Simulation summary

1. single gas-phase pair of neutral Na and W atoms, most stable electronic state found, E = 0 for the dissociated atoms: scalar-relativistic MP2 (remark: not checked against measurements) two-body interaction energy at 0.7 Å separation 366.4 eV, two-body interaction energy at 0.8 Å separation 222.7 eV